Computed values

compound  case  method  remark  core-level In 3d binding-energy shift (relative to its element's mean in the defect-free film) [eV]
amorphous phase of In-Ga-Zn-O with 1:1:2 cation stoichiometry  In atom (neighbours O at 2.17, 2.24, 2.27, 2.31 and 2.37 Å; H at 1.76 Å; nearest metal In at 3.33 Å; 1.76 Å from the defect) at an O vacancy holding two H (charge 0; as two H on metals; the missing O was bonded to 2 In and 2 Zn; nearest metals Zn at 1.8 Å, In at 2.2 Å, In at 2.4 Å, Zn at 3.0 Å and Ga at 3.4 Å)  r2SCAN ΔSCF  not checked against measurements; a learned potential made the glass  0.12